DFT results

The (101) surface of Tm(SeO3)Cl in Pnma (ending in O (out of SeO) over Se (out of SeO) and Cl) was studied in r2SCAN meta-GGA (remark: 4f levels left out), where its position of filled surface states above the valence band edge equals 0.76 eV and its mean in-plane tensile surface stress equals 0.8 N/m.
Within r2SCAN meta-GGA, the (011̄1) surface plane of K₂IrF₆ (potassium hexafluoroiridate(IV)) in P3̄m1, #164 (terminated by 2 F, with F beneath) is found to have a position of filled surface states above the valence band edge of 0.19 eV and a mean in-plane tensile surface stress of 0.5 N/m.